{"compound": "Cd2AsBr", "space_group": "R3m", "method": "r²SCAN+D3(BJ)", "formation energy from the elements [eV/atom]": -0.45}
{"compound": "LiAg2Ga", "space_group": "#225", "method": "rSCAN", "formation energy from the elements [eV/atom]": -0.20}
{"compound": "CuMnV2Te7", "space_group": "#5", "method": "vdW-DF-C09", "remark": "doubtful: it includes the strain energy of another functional's geometry", "formation energy from the elements [eV/atom]": 0.13}
{"compound": "TaSbS5", "space_group": "#63", "method": "DFT (PBE)", "formation energy from the elements [eV/atom]": -0.07}
{"compound": "Sn3GeO8", "space_group": "Pmm2", "method": "PW91", "remark": "doubtful: it includes the strain energy of another functional's geometry", "formation energy from the elements [eV/atom]": -1.42}
{"compound": "Li2VOF5", "space_group": "#144", "method": "PBE+U", "formation energy from the elements [eV/atom]": -2.96}
{"compound": "ordered Ru2Ge0.5Si0.5", "space_group": "#187", "method": "DFT (PBEsol)", "formation energy from the elements [eV/atom]": -0.05}
{"compound": "ordered Mg0.2Zn0.8O", "space_group": "#119", "method": "MACE-MPA-0 (machine-learned potential)", "formation energy from the elements [eV/atom]": -1.81}
{"compound": "Nb3VWC5", "space_group": "#160", "method": "AM05", "formation energy from the elements [eV/atom]": -0.45}
{"compound": "Li2SrHfGe2", "space_group": "P-62m", "method": "r2SCAN meta-GGA", "remark": "doubtful: it includes the strain energy of another functional's geometry", "formation energy from the elements [eV/atom]": -0.52}
{"compound": "SrAl2HfO6", "space_group": "#123", "method": "DFT (PBE)", "formation energy from the elements [eV/atom]": -2.98}
{"compound": "Cs2CuBiBr6", "space_group": "#123", "method": "PET-OMAD-S (machine-learned potential)", "formation energy from the elements [eV/atom]": -1.14}
{"compound": "HfZr3O8", "space_group": "Immm", "method": "DFT (PBE)", "formation energy from the elements [eV/atom]": -3.39}
{"compound": "Ba2CaWS6", "space_group": "#87", "method": "DFT (PBEsol)", "formation energy from the elements [eV/atom]": -1.44}
{"compound": "Er2Ni12P7", "space_group": "#174", "method": "DFT (PBE)", "formation energy from the elements [eV/atom]": -0.78}
{"compound": "Na4VO4", "space_group": "#82", "method": "DFT (PBEsol)", "formation energy from the elements [eV/atom]": -1.88}
{"compound": "ZrGeSi4O12", "space_group": "#5", "method": "MACE-MPA-0+D3(BJ) (machine-learned potential)", "formation energy from the elements [eV/atom]": -2.82}
{"compound": "tungsten phosphide", "space_group": "#187", "method": "DFT (PBE)", "formation energy from the elements [eV/atom]": -0.41}
{"compound": "zinc phosphide", "space_group": "#164", "method": "r2SCAN meta-GGA", "formation energy from the elements [eV/atom]": -0.13, "experiment": "Zn3P2 (P42/nmc): formation enthalpy -159 kJ/mol (298 K, relative to white phosphorus)"}
{"compound": "CrFeZnGa", "space_group": "#99", "method": "PBE+rVV10L", "formation energy from the elements [eV/atom]": 0.08}
{"compound": "Li2AgCrF6", "space_group": "#14", "method": "PBE+U", "formation energy from the elements [eV/atom]": -2.75}
{"compound": "Pb2OTe", "space_group": "#115", "method": "rVV10", "formation energy from the elements [eV/atom]": -0.15}
{"compound": "ZnSiCS", "space_group": "P3m1", "method": "MACE-MPA-0 (machine-learned potential)", "formation energy from the elements [eV/atom]": -0.11}
{"compound": "NbCu", "space_group": "#166", "method": "SevenNet-l3i5 (machine-learned potential)", "formation energy from the elements [eV/atom]": 0.36}
{"compound": "TaNiSi", "space_group": "#216", "method": "DFT-LDA", "formation energy from the elements [eV/atom]": -0.39}
{"compound": "KScO2", "space_group": "#141", "method": "MACE-MPA-0+D3(BJ) (machine-learned potential)", "formation energy from the elements [eV/atom]": -2.67}
{"compound": "Ge2SbAlTe5", "space_group": "#156", "method": "rVV10", "formation energy from the elements [eV/atom]": -0.15}
{"compound": "AgNi5Sn2", "space_group": "#6", "method": "DFT (PBE)", "formation energy from the elements [eV/atom]": 0.04}
{"compound": "CoVO3F2", "space_group": "#63", "method": "PBE+U", "formation energy from the elements [eV/atom]": -2.11}
{"compound": "PtPdAu2", "space_group": "P2/m", "method": "PET-MAD-S 1.6 (machine-learned potential)", "formation energy from the elements [eV/atom]": -0.01}
{"compound": "NaMnInF6", "space_group": "#150", "method": "PBE+U", "formation energy from the elements [eV/atom]": -2.94}
{"compound": "ZrSnPtSe6", "space_group": "#146", "method": "rev-vdW-DF2", "formation energy from the elements [eV/atom]": -0.62}